First-principles data

crystal	system	method	remark	infrared intensity (per cell, field normal to the surface) [km/mol]
(0001) surface of β-Si3N4 bearing 6.0 NH2 and 6.0 NH per square nanometer	band of the C-C stretch of CH bonded to two C (mixed with the bend of CH bonded to two C; the 2nd highest in wavenumber of 3 such; one mode per cell) at the reacting site after the step N-H* + SiPh(OMe)3 → N-SiPh(OMe)2* + MeOH, computational cell 1.5 nm² in area	r2SCAN+rVV10	not checked against measurements; the product may have lower forms	0.4